Simulation summary

[r²SCAN with the RPA's correction] manganese cobalt silicide Mn3Co8Si5 in #221, neutral Mn vacancy (V_Mn): manganese vacancy energy E_vac with the random-phase approximation (RPA) correction = 1.67 eV